DFT results

crystal, system, theory, remark, result
the third intermediate in the aqueous cleavage of the Si-N bond of Si(NH2)(OH)2-N(SiH3)2 (a cluster model of silicon nitride) by HF2⁻ with NH4⁺, "3 further explicit waters, etchant at 1 mol/L, its parts already together, associative path; at this point: adduct", ωB97M-V/SMD//B3LYP-D4, -, Si-N Wiberg bond order (bond to the leaving group) 0.42; intrinsic atomic orbital charge on the central Si 1.86 e; intrinsic atomic orbital charge on the leaving N -1.10 e
first transition state in the aqueous cleavage of the Si-N bond of SiF₃-NHSiH₃ (a cluster model of silicon nitride) by acid hydrolysis with H₃O⁺, "2 further explicit waters, etchant at 1 mol/L, associative path; at this point: Si-O forms", ωB97M-V/SMD//B3LYP-D4, -, Si-N Wiberg bond order (bond to the leaving group) 0.80; intrinsic atomic orbital charge on the central Si 2.08 e; intrinsic atomic orbital charge on the leaving N -1.20 e; Si-O Wiberg bond order (forming bond) 0.05
third transition state in the aqueous cleavage of the Si-N bond of SiF3-NHSi(NH2)3 (a cluster model of silicon nitride) by HF with H3O⁺, "3 further explicit waters, etchant at 1 mol/L, its parts already together, associative path; at this point: Si-O forms", ωB97M-V/SMD//B3LYP-D4, -, Si-N Wiberg bond order (bond to the leaving group) 0.46; intrinsic atomic orbital charge on the central Si 2.05 e; intrinsic atomic orbital charge on the leaving N -0.97 e; Si-O Wiberg bond order (forming bond) 0.05
third intermediate in the aqueous cleavage of the Si-N bond of Si(NHSiH3)(NH2)2-NHSiH3 (a cluster model of silicon nitride) by water, "3 further explicit waters, in pure water, associative path; at this point: adduct", ωB97M-V/SMD//B3LYP-D4, -, Si-N Wiberg bond order (bond to the leaving group) 0.71; intrinsic atomic orbital charge on the leaving N -1.19 e
second saddle point along the reaction path for Si–N bond rupture by H₃PO₄ in water-solvated Si(OH)₃-N(CH₃)SiH₃ (cluster model for SiCN), "3 further explicit waters, etchant at 1 mol/L, associative path; at this point: Si-N breaks", ωB97M-V/SMD//B3LYP-D4, a structure keeps a stray imaginary mode, Si-N Wiberg bond order (bond to the leaving group) 0.19; intrinsic atomic orbital charge on the central Si 1.89 e; intrinsic atomic orbital charge on the leaving N -0.82 e
first transition state in the aqueous cleavage of the Si-N bond of Si(OSiH3)2(NH2)-NHSiH3 (a cluster model of silicon oxynitride) by HF2⁻ with NH4⁺, "3 further explicit waters, etchant at 1 mol/L, its parts already together, associative path; at this point: Si-F forms", ωB97M-V/SMD//B3LYP-D4, -, Si-N Wiberg bond order (bond to the leaving group) 0.84; intrinsic atomic orbital charge on the central Si 1.86 e; intrinsic atomic orbital charge on the leaving N -1.18 e; Si-F Wiberg bond order (forming bond) 0.14
third transition structure of water cleaving the Si-N bond of SiF₃-NHCH₃ (SiCN cluster model) with help from H₃PO₄ in aqueous solution, "3 further explicit waters, etchant at 1 mol/L, associative path; at this point: Si-O forms", ωB97M-V/SMD//B3LYP-D4, -, Si-N Wiberg bond order (bond to the leaving group) 0.48; intrinsic atomic orbital charge on the central Si 1.99 e; intrinsic atomic orbital charge on the leaving N -0.63 e; Si-O Wiberg bond order (forming bond) 0.07
the intermediate in the aqueous cleavage of the Si-N bond of Si(OH)3-NH2 (a cluster model of silicon nitride) by HF, "1 further explicit water, etchant at 1 mol/L, associative path; at this point: adduct", ωB97M-V/SMD//B3LYP-D4, -, Si-N Wiberg bond order (bond to the leaving group) 0.42; intrinsic atomic orbital charge on the central Si 1.92 e; intrinsic atomic orbital charge on the leaving N -0.77 e; Si-F Wiberg bond order (new bond) 0.52
first transition state in the aqueous cleavage of the Si-N bond of Si(OSiH3)(NH2)2-NHSiH3 (a cluster model of silicon oxynitride) by water (helped by NH3), "3 further explicit waters, etchant at 1 mol/L, associative path; at this point: Si-O forms", ωB97M-V/SMD//B3LYP-D4, -, Si-N Wiberg bond order (bond to the leaving group) 0.76; intrinsic atomic orbital charge on the central Si 1.76 e; intrinsic atomic orbital charge on the leaving N -1.18 e; Si-O Wiberg bond order (forming bond) 0.18
"transition state 2 along the aqueous HF₂⁻ + NH₄⁺ pathway cleaving Si-N in Si(OH)F₂-NHSiH₃, a cluster representing silicon nitride", "3 further explicit waters, etchant at 1 mol/L, its parts already together, associative path; at this point: 2 H transfers", ωB97M-V/SMD//B3LYP-D4, -, Si-N Wiberg bond order (bond to the leaving group) 0.61; intrinsic atomic orbital charge on the central Si 1.97 e; intrinsic atomic orbital charge on the leaving N -1.09 e
first transition state in the aqueous cleavage of the Si-N bond of Si(NH₂)₃-NH₂ (a cluster model of silicon nitride) by water, "no further explicit waters, etchant at 1 mol/L, associative path; at this point: Si-O forms and H transfer", ωB97M-V/SMD//B3LYP-D4, -, Si-N Wiberg bond order (bond to the leaving group) 0.50; intrinsic atomic orbital charge on the central Si 1.74 e; intrinsic atomic orbital charge on the leaving N -0.80 e; Si-O Wiberg bond order (forming bond) 0.19
first transition state in the aqueous cleavage of the Si-N bond of Si(NH2)F2-NHSiH3 (a cluster model of silicon nitride) by two HF, "3 further explicit waters, etchant at 1 mol/L, its parts already together, associative path; at this point: Si-F forms", ωB97M-V/SMD//B3LYP-D4, -, Si-N Wiberg bond order (bond to the leaving group) 0.89; intrinsic atomic orbital charge on the central Si 2.02 e; intrinsic atomic orbital charge on the leaving N -1.21 e